First-principles data

Calculations on CsCuO (space group No. 63) with HSE06 yield a calculated energy band gap of 2.25 eV. With HSE06, we obtain for yttrium borate (YBO3) (space group No. 167) a calculated energy band gap of 7.04 eV. With r2SCAN, we obtain for hafnium lead carbide MAX phase a calculated energy band gap of 0.00 eV. With GW (G0W0@HSE06), we obtain for Ca2Ta2O7 (space group Cmcm) a calculated energy band gap of 5.36 eV.